Simulation summary

hcp-Ru STGB (11-24)[1-100] with Mo solute (solute on the roomiest Ru site, 0.65 nm² of boundary per solute atom) was studied in r2SCAN (remark: this method missed its lab check), where its segregation energy from a substitutional site in bulk Ru (negative if bound) equals -0.10 eV.